Calculated properties

When an H atom (neighbours Zn at 1.80 Å (which has 3 O), In at 1.92 Å (5 O); nearest O at 2.60 and 2.62 Å) at an O vacancy holding one H (charge +1; as H on metal; the missing O was bonded to 1 In, 1 Ga and 2 Zn; nearest metals Zn at 2.1 Å, Ga at 2.1 Å, In at 2.1 Å, Zn at 2.3 Å and Zn at 3.3 Å) in InGaZnO4 (amorphous) is calculated with DFT (r2SCAN) (remark: such values missed their lab check, which had only other elements; a learned potential made the glass), the nuclear quadrupole coupling constant C_Q of ²H is 0.049 MHz and the quadrupolar asymmetry is 0.29.